First-principles data

* HfZrO4 [Pc], Al on Zr's site next to La on Zr's site, polar orthorhombic phase, Hf and Zr in alternate (001) planes, charge -1, spin 1/2, about C1 symmetry, nucleus: Hf with 7 O at 2.05 to 2.21 Å, 2.21 Å from the atom with the most spin: DD-PBE0 on HSE06 geometries (remark: this charge is never the stable one) atomic spin population (Voronoi partitioning) -0.013 electrons
* monoclinic HfO2 [No. 14], aluminum–aluminum defect pair (AlHf–AlHf), charge -1, spin 1/2, about C1 symmetry, nucleus: Hf with 7 O at 2.03 to 2.32 Å, 4.81 Å from the atom with the most spin: hybrid DFT (HSE06) (remark: this charge is never the stable one) atomic spin population (Voronoi partitioning) 0.000 electrons
* A-type La2O3, copper-for-lanthanum substitution (CuLa), charge +2, spin 1, about C1 symmetry, nucleus: La with 7 O at 2.29 to 2.70 Å, 2.69 Å from the atom with the most spin: r2SCAN on HSE06 geometries (remark: a lower, rearranged state exists) atomic spin population (Voronoi partitioning) 0.011 electrons
* zinc-blende GaP, tellurium–vacancy defect pair (TeP–VGa), charge +1, spin 3/2, about C3v symmetry, nucleus: Ga with 4 P at 2.35 to 2.36 Å, 2.35 Å from the atom with the most spin, mean of 6 alike: PBEsol on HSE06 geometries (remark: the ground state is unsure; not a gapped ground state in this method) atomic spin population (Voronoi partitioning) 0.011 electrons
* rutile SnO2 [No. 136], chromium-for-tin substitution (CrSn), charge -1, spin 3/2, about D2h symmetry, nucleus: Sn with 6 O at 2.04 to 2.09 Å, 3.68 Å from the atom with the most spin, mean of 4 alike: r2SCAN on HSE06 geometries atomic spin population (Voronoi partitioning) 0.002 electrons
* 4H-SiC [No. 186], carbon–chlorine defect pair (CSi–ClC), 4H polytype, charge 0, spin 1/2, on the hexagonal site of C and the quasi-cubic site of Si, about Cs symmetry, nucleus: Si with 4 C at 1.88 to 1.91 Å and 1 Si at 2.65 Å, 2.65 Å from the atom with the most spin, mean of 2 alike: hybrid DFT (HSE06) atomic spin population (Voronoi partitioning) 0.058 electrons, s contribution to the site's PAW-sphere spin magnetisation 0.002 electrons, p-orbital spin population in the atom's PAW sphere 0.002 electrons, Nd↑ − Nd↓ in the atom's PAW sphere 0.015 electrons
* hafnon (HfSiO4), manganese-for-hafnium substitution (MnHf), charge +2, spin 5/2, about Cs symmetry, nucleus: O with 1 Si at 1.66 Å, 1 Mn at 1.85 Å and 1 Hf at 2.21 Å, 1.85 Å from the atom with the most spin: r2SCAN on HSE06 geometries atomic spin population (Voronoi partitioning) -0.013 electrons
* cubic Y2O3, silicon-for-yttrium substitution (SiY), charge 0, spin 1/2, on the Y site with 6 O at a mean 2.28 Å, about C1 symmetry, nucleus: Y with 6 O at 2.20 to 2.65 Å, with the most spin: PBEsol on HSE06 geometries (remark: this charge is never the stable one) atomic spin population (Voronoi partitioning) 0.211 electrons
* diamond-cubic Ge [Fd-3m], Cd on Ge's site, at the measured lattice, charge 0, spin 1, about C3v symmetry, nucleus: Ge with 4 Ge at 2.41 to 2.45 Å, 2.41 Å from the atom with the most spin, mean of 3 alike: PBEsol on HSE06 geometries (remark: probably depends on the cell's size; sensitive to the k-mesh) atomic spin population (Voronoi partitioning) 0.012 electrons
* diamond cubic Si [Fd-3m], B on Si's site next to Te on Si's site, charge 0, spin 1/2, about Cs symmetry, nucleus: Si with 3 Si at 2.33 to 2.34 Å and 1 Te at 2.66 Å, with the most spin, mean of 2 alike: PBEsol on HSE06 geometries (remark: the cell is far too small for this state; sensitive to the k-mesh) atomic spin population (Voronoi partitioning) 0.068 electrons
* α-Al2O3, fluorine–zinc defect pair (FO–ZnAl), charge -1, spin 1/2, about C1 symmetry, nucleus: Al with 5 O at 1.83 to 2.00 Å, 3.27 Å from the atom with the most spin: PBEsol on HSE06 geometries (remark: this charge is never the stable one) atomic spin population (Voronoi partitioning) 0.151 electrons
* cubic diamond (C), substitutional nickel (NiC), charge +1, spin 1/2, about C2v symmetry, nucleus: C with 4 C at 1.51 to 1.55 Å, 2.62 Å from the atom with the most spin, mean of 4 alike: r2SCAN on HSE06 geometries atomic spin population (Voronoi partitioning) 0.009 electrons
* monoclinic ZrO2 [No. 14], silicon–silicon defect pair (SiZr–SiZr), charge +1, spin 1/2, about C1 symmetry, nucleus: Si with 4 O at 1.64 to 1.66 Å, part of the defect, 2.89 Å from the atom with the most spin: DD-PBE0 on HSE06 geometries atomic spin population (Voronoi partitioning) -0.004 electrons
* zinc-blende Si0.5Ge0.5, zinc-for-silicon substitution (ZnSi), an ordered alloy, charge -1, spin 1/2, about Cs symmetry, nucleus: Ge with 4 Si at 2.40 to 2.41 Å, 3.89 Å from the atom with the most spin, mean of 2 alike: hybrid DFT (HSE06) (remark: probably depends on the cell's size) atomic spin population (Voronoi partitioning) 0.031 electrons, s contribution to the site's PAW-sphere spin magnetisation 0.002 electrons, p-orbital spin population in the atom's PAW sphere 0.019 electrons, Nd↑ − Nd↓ in the atom's PAW sphere 0.001 electrons
* hexagonal GeO2, hafnium–silicon defect pair (HfGe–SiGe), charge +1, spin 1/2, about C1 symmetry, nucleus: Si with 4 O at 1.59 to 1.69 Å, part of the defect, 1.69 Å from the atom with the most spin: DD-PBE0 on HSE06 geometries (remark: HSE06, which gave the structure, may spread the hole too far) atomic spin population (Voronoi partitioning) -0.016 electrons